gaseous CH2=CMeCOOMe⁻ (doublet, anion of: methyl methacrylate) was studied in ωB97X-D3(BJ) (remark: the ion is at best metastable), where its highest Hirshfeld spin population on one C atom that bears no H equals 0.18 and its Hirshfeld spin population on the CH2 group equals 0.48.